Simulation summary

Compound; Space group; Case; Theory; Result
PdSiSe3; C2/m; Bi interstitial defect; r2SCAN+rVV10, against HSE06's band edges; "donor energy level below the bottom of the conduction band 0.31 eV; depth ΔE of the deepest defect level from the closer of E_c and E_v 0.31 eV"
B4C; Cm; Mn-on-B substitution; r2SCAN, against HSE06's band edges; "donor energy level below the bottom of the conduction band 2.62 eV; acceptor ionization energy 3.14 eV; depth ΔE of the deepest defect level from the closer of E_c and E_v 1.18 eV"
Ta3Bi7O18; C2/m; Mo-on-Ta substitution; r2SCAN, against HSE06's band edges; "donor energy level below the bottom of the conduction band 1.52 eV; acceptor ionization energy 2.69 eV; depth ΔE of the deepest defect level from the closer of E_c and E_v 1.52 eV"
AlGaAsP; R3m; Pd-on-Al substitution; r2SCAN, against HSE06's band edges; "donor energy level below the bottom of the conduction band 1.81 eV; acceptor ionization energy 0.95 eV; depth ΔE of the deepest defect level from the closer of E_c and E_v 0.95 eV"
cinnabar (HgS); P3221; Li on Hg's site; r2SCAN+rVV10, against HSE06's band edges; "donor energy level below the bottom of the conduction band 1.81 eV; acceptor ionization energy 0.41 eV; depth ΔE of the deepest defect level from the closer of E_c and E_v 0.41 eV"
SnHgCuAgTe4; I-4; N interstitial defect; r2SCAN, against HSE06's band edges; "donor energy level below the bottom of the conduction band 0.15 eV; depth ΔE of the deepest defect level from the closer of E_c and E_v 0.11 eV"
AuSr2P; P21/m; Fe-on-Au substitution; r2SCAN+rVV10, against HSE06's band edges; "donor energy level below the bottom of the conduction band 0.10 eV; depth ΔE of the deepest defect level from the closer of E_c and E_v 0.60 eV"
Ga2SnO4; Ama2; interstitial Ni; r2SCAN, against HSE06's band edges; "donor energy level below the bottom of the conduction band 1.84 eV; acceptor ionization energy 2.84 eV; depth ΔE of the deepest defect level from the closer of E_c and E_v 1.84 eV"
InCdPSe; R3m; Pt-on-In substitution; r2SCAN+rVV10, against HSE06's band edges; "donor energy level below the bottom of the conduction band 0.71 eV; acceptor ionization energy 0.97 eV; depth ΔE of the deepest defect level from the closer of E_c and E_v 0.66 eV"
Mg2PN3; Cmc21; Mn-on-P substitution; r2SCAN, against HSE06's band edges; "donor energy level below the bottom of the conduction band 4.27 eV; acceptor ionization energy 2.67 eV; depth ΔE of the deepest defect level from the closer of E_c and E_v 2.40 eV"
Zr3N4; Pnma; As-on-Zr substitution; r2SCAN, against HSE06's band edges; "donor energy level below the bottom of the conduction band 0.95 eV; acceptor ionization energy 1.08 eV; depth ΔE of the deepest defect level from the closer of E_c and E_v 0.95 eV"
ZnMgSi2As4; I-4; Ir-on-Si substitution; r2SCAN, against HSE06's band edges; "donor energy level below the bottom of the conduction band 1.06 eV; acceptor ionization energy 1.18 eV; depth ΔE of the deepest defect level from the closer of E_c and E_v 0.75 eV"
Sb8Se9S3; P-1; Na interstitial defect; r2SCAN+rVV10, against HSE06's band edges; "donor energy level below the bottom of the conduction band 0.11 eV; acceptor ionization energy 1.38 eV; depth ΔE of the deepest defect level from the closer of E_c and E_v 0.11 eV"
GaIn3P4; P-43m; Sn-on-P substitution; r2SCAN, against HSE06's band edges; "donor energy level below the bottom of the conduction band 1.44 eV; acceptor ionization energy 0.61 eV; depth ΔE of the deepest defect level from the closer of E_c and E_v 0.61 eV"
Bi2MgTe4; R-3m; Te vacancy; r2SCAN+rVV10, against HSE06's band edges; "donor energy level below the bottom of the conduction band 0.75 eV; acceptor ionization energy 0.62 eV; depth ΔE of the deepest defect level from the closer of E_c and E_v 0.56 eV"
ilmenite NbLiO3; -; O interstitial; r2SCAN, against HSE06's band edges; "donor energy level below the bottom of the conduction band 3.94 eV; acceptor ionization energy 3.00 eV; depth ΔE of the deepest defect level from the closer of E_c and E_v 2.50 eV"
Lu2Mo4O15; P21/c; interstitial Cu; r2SCAN, against HSE06's band edges; "donor energy level below the bottom of the conduction band 0.30 eV; depth ΔE of the deepest defect level from the closer of E_c and E_v 1.95 eV"
beta-CdP2; P43212; Mn on P's site; r2SCAN, against HSE06's band edges; "donor energy level below the bottom of the conduction band 1.62 eV; acceptor ionization energy 1.40 eV; depth ΔE of the deepest defect level from the closer of E_c and E_v 0.74 eV"
Bi2Sr2Se5; P-3m1; P interstitial defect; r2SCAN+rVV10, against HSE06's band edges; "donor energy level below the bottom of the conduction band 0.26 eV; acceptor ionization energy 1.08 eV; depth ΔE of the deepest defect level from the closer of E_c and E_v 0.55 eV"
X2-Sc2SiO5; C2/c; interstitial Mg; r2SCAN, against HSE06's band edges; "donor energy level below the bottom of the conduction band 0.72 eV; depth ΔE of the deepest defect level from the closer of E_c and E_v 1.06 eV"
monoclinic Ga2CaO4; -; Pd-on-Ga substitution; r2SCAN, against HSE06's band edges; "donor energy level below the bottom of the conduction band 2.86 eV; acceptor ionization energy 3.40 eV; depth ΔE of the deepest defect level from the closer of E_c and E_v 2.02 eV"
Ga5Bi3O12; Ia-3d; H interstitial defect; r2SCAN, against HSE06's band edges; "donor energy level below the bottom of the conduction band 1.25 eV; depth ΔE of the deepest defect level from the closer of E_c and E_v 1.25 eV; acceptor ionization energy 3.16 eV; formation energy of H_i⁺ at the VBM relative to H2 gas -1.35 eV"
Mg2C; Fm-3m; Au interstitial defect; r2SCAN, against HSE06's band edges; "donor energy level below the bottom of the conduction band 0.20 eV; depth ΔE of the deepest defect level from the closer of E_c and E_v 0.28 eV"
Ti2MgCaO6; R3; Li interstitial defect; r2SCAN, against HSE06's band edges; "donor energy level below the bottom of the conduction band 0.92 eV; depth ΔE of the deepest defect level from the closer of E_c and E_v 0.92 eV"